formula & case & theory & remark & log10 of the effective first-order rate constant in s⁻¹ for 100 Pa of coreactant at 200 °C & log10 of the effective first-order rate constant in s⁻¹ for 100 Pa of coreactant at 300 °C & log10 of the effective first-order rate constant in s⁻¹ for 100 Pa of coreactant at 400 °C \\
\hline
gas-phase reaction SiMe2(NMe2)2 + NH3 → SiMe(NH2)(NMe2)2 + CH4 & - & transition-state theory on ωB97M-V//PBE0-D3(BJ) & not checked against measurements; the barrier from the reactants' complex may be much higher & -22.2 & -18.0 & -14.9 \\
the gas-phase reaction PtMe2(cod) + HF → PtMeF(cod) + CH4 & cod: 1,5-cyclooctadiene & transition-state theory on PBE0-D3(BJ) & not checked against measurements; the barrier from the reactants' complex may be much higher & -6.0 & -4.5 & -3.4 \\
gas-phase reaction ZnCl2 + H2O → ZnCl(OH) + HCl & - & transition-state theory on PBE0-D3(BJ)//ωB97M-V & not checked against measurements; the saddle lies below the separated products; the barrier from the reactants' complex may be much higher & -2.4 & -0.7 & 0.0 \\
the gas-phase reaction ZrCp2Me2 + NH3 → ZrCp2Me(NH2) + CH4 & - & transition-state theory on ωB97M(2)//PBE0-D3(BJ) & not checked against measurements; the barrier from the reactants' complex may be much higher & -6.3 & -4.9 & -3.9 \\
gas-phase reaction ZnMe2 + H2S → ZnMe(SH) + CH4 & - & transition-state theory on PBE0-D3(BJ) & not checked against measurements; the barrier from the reactants' complex may be much higher & -3.6 & -2.4 & -1.4 \\
gas-phase reaction AlH3 + H2S → AlH2(SH) + H2 & - & transition-state theory on ωB97M(2)//PBE0-D3(BJ) & not checked against measurements; the barrier from the reactants' complex may be much higher & 2.4 & 2.6 & 2.8 \\
gas-phase reaction Si2Cl6 + NH3 → SiCl3(NH2) + SiHCl3 & - & transition-state theory on ωB97M(2)//PBE0-D3(BJ) & not checked against measurements; the barrier from the reactants' complex may be much higher & -11.5 & -9.0 & -7.1 \\
gas-phase reaction Si(OiPr)4 + HF → SiF(OiPr)3 + iPrOH & - & transition-state theory on r²SCAN-D4//PBE0-D3(BJ) & not checked against measurements; the barrier from the reactants' complex may be much higher & -2.2 & -1.4 & -0.8 \\
gas-phase reaction BMe3 + H2O → BMe2(OH) + CH4 & - & transition-state theory on ωB97M(2)//PBE0-D3(BJ) & not checked against measurements; the barrier from the reactants' complex may be much higher & -8.3 & -6.4 & -5.1 \\
the gas-phase reaction As(OMe)3 + H2O → As(OH)(OMe)2 + MeOH & - & transition-state theory on CCSD(T)//PBE0-D3(BJ) & not checked against measurements; the barrier from the reactants' complex may be much higher & -10.0 & -7.9 & -6.4 \\
gas-phase reaction WCl4 + SiH4 → WHCl3 + SiH3Cl & - & transition-state theory on r²SCAN-D4//PBE0-D3(BJ) & not checked against measurements; oxidative addition wasn't searched & -4.6 & -3.2 & -2.2 \\
gas-phase reaction SiH2I2 + HF → SiH2FI + HI & - & transition-state theory on ωB97M-V//PBE0-D3(BJ) & not checked against measurements; the barrier from the reactants' complex may be much higher & -7.8 & -5.9 & -4.5 \\
the gas-phase reaction GeCl4 + NH3 → GeCl3(NH2) + HCl & - & transition-state theory on CCSD(T)//PBE0-D3(BJ) & not checked against measurements; the barrier from the reactants' complex may be much higher & -5.4 & -4.0 & -3.0 \\
gas-phase reaction AlMeCl2 + H2O → AlCl2(OH) + CH4 & - & transition-state theory on ωB97M(2)//PBE0-D3(BJ) & not checked against measurements; the reactants first form a complex; the barrier from the reactants' complex may be much higher & 2.8 & 2.7 & 2.7 \\
gas-phase reaction Ti(C5Me5)(OMe)3 + H2O → Ti(C5Me5)(OH)(OMe)2 + MeOH & - & transition-state theory on PBE0-D3(BJ) & not checked against measurements; the barrier from the reactants' complex may be much higher & -1.0 & -0.5 & -0.2 \\
gas-phase reaction Bi(NMe2)3 + H2O → Bi(NMe2)2(OH) + HNMe2 & - & transition-state theory on PBE0-D3(BJ) & not checked against measurements; the barrier from the reactants' complex may be much higher & 3.0 & 3.0 & 3.0 \\
gas-phase reaction NiCp2 + HF → NiCpF + CpH & - & transition-state theory on r²SCAN-D4//PBE0-D3(BJ) & not checked against measurements; the saddle lies below the separated products; the barrier from the reactants' complex may be much higher & -1.7 & -0.7 & 0.0 \\
gas-phase reaction Ge(iPr-amd)2 + H2O → Ge(OH)(iPr-amd) + HiPr-amd & iPr-amd: N,N'-diisopropylacetamidinato & transition-state theory on PBE0-D3(BJ) & not checked against measurements; the reactants first form a complex; the barrier from the reactants' complex may be much higher & 2.5 & 2.4 & 2.4 \\
gas-phase reaction Hf(NEtMe)4 + H2O → Hf(NEtMe)3(OH) + HNEtMe & - & transition-state theory on ωB97M-V//PBE0-D3(BJ) & not checked against measurements; the reactants first form a complex; the barrier from the reactants' complex may be much higher & 3.7 & 3.4 & 3.2 \\
gas-phase reaction CoCl2(tmeda) + HF → CoFCl(tmeda) + HCl & tmeda: tetramethylethylenediamine & transition-state theory on ωB97M-V//PBE0-D3(BJ) & not checked against measurements; the saddle lies below the separated products; the barrier from the reactants' complex may be much higher & 1.3 & 1.5 & 1.6 \\
gas-phase reaction Co(iPr-amd)2 + HF → CoF(iPr-amd) + HiPr-amd & iPr-amd: N,N'-diisopropylacetamidinato & transition-state theory on ωB97M-V//PBE0-D3(BJ) & not checked against measurements; the saddle lies below the separated products; the reactants first form a complex; the barrier from the reactants' complex may be much higher & 6.3 & 5.5 & 5.0 \\
the gas-phase reaction SiH3Cl + NH3 → SiH2Cl(NH2) + H2 & - & transition-state theory on ωB97M(2)//PBE0-D3(BJ) & not checked against measurements; the barrier from the reactants' complex may be much higher & -13.2 & -10.4 & -8.3 \\
the gas-phase reaction Sn(dmamp)2 + NH3 → Sn(NH2)(dmamp) + Hdmamp & dmamp: 1-dimethylamino-2-methyl-2-propoxo & transition-state theory on ωB97M-V//PBE0-D3(BJ) & not checked against measurements; the saddle lies below the separated products; the barrier from the reactants' complex may be much higher & -4.3 & -3.2 & -2.3 \\
gas-phase reaction NiCl2 + NH3 → NiCl(NH2) + HCl & - & transition-state theory on PBE0-D3(BJ) & not checked against measurements; the saddle lies below the separated products; the barrier from the reactants' complex may be much higher & -3.0 & -1.7 & -0.7 \\